Calculated properties

When Ra₂NaAg₃Si₂S₈ (P2) is calculated with DFT (PBEsol) (remark: doubtful: the cell and its end members may not have kept one structure), the energy of mixing from RaAg2SiS4 and RaNa2SiS4 in the I222 structure is 1.153 meV/atom.